Crystal	Symmetry	System	Functional	Remark	Result	experimental value
orthorhombic Hf3SrBa2O9	Cmmm, no. 65	-	SevenNet-l3i5 (machine-learned potential)	-	formation energy -3.4 eV/atom	-
tetragonal ZrNbSi2Bi2	P4mm, no. 99	-	SCAN	doubtful	density of states within about 0.2 eV of the Fermi level 0.305 states/eV per atom	-
COSe	R3m	+4.5% biaxial strain in the (10-10) plane, other dimensions held	rVV10	doubtful	hole mass (harmonic mean over directions) 2.231 m_e	-
monoclinic Ga3AlAg4Se8	C2, no. 5	on the lattice of Ag4AlGa3S8	DFT (r2SCAN)	doubtful: the cells may differ in a second way, such as a distortion that only some of them made, so their differences needn't come from the stated change	mean electron effective mass 0.15 m_e	-
MnPtAu2	P4/mmm	-	PET-OMat-S (machine-learned potential)	not the ground state	lowest optical phonon at the zone centre (negative if imaginary) 85.01 cm⁻¹	-
Na5CoSeO2	P4/mmm	-	GW (G₀W₀@HSE06)	-	theoretical band gap 2.0 eV	-
trigonal BaSi2	-	+0.8% uniaxial strain along [11-20]	DFT (r2SCAN)	-	theoretical band gap 0.0 eV	unstrained BaSi2 (phase not stated): band gap 1.3 eV (indirect, approximate)
monoclinic AgAuS4	P2/c, no. 13	+2% biaxial strain in the (001) plane	hybrid DFT (HSE06)	-	lattice constant a 8.203 Å; lattice constant b 4.475 Å; lattice constant c 8.518 Å; density 5.460 g/cm³; mean distance to the nearest neighbour 2.184 Å; shortest distance from S to its first shell of neighbours 2.038 Å	-
triclinic C7H7FN2S	P-1, no. 2	at 2 GPa	r²SCAN+D4	-	theoretical band gap 3.4 eV	-
tetragonal Pd6RhV	P4/mmm, no. 123	-	MS-PBEl	doubtful: the cells may be in different spin or electronic states, so their differences needn't come from the stated change	largest spin moment on one atom 1.568 μB	-
rhombohedral Zr5O8	R-3m, no. 166	-	DFT (PBEsol)	-	volume 13 Å³/atom	-
MnFe2PdNi2	Pmmm	at 4.5 GPa	DFT (PBEsol)	-	lattice constant a 2.546 Å; lattice constant b 3.534 Å; lattice constant c 7.587 Å; density 9.498 g/cm³; mean distance to the nearest neighbour 2.445 Å; shortest distance from Pd to its first shell of neighbours 2.546 Å	-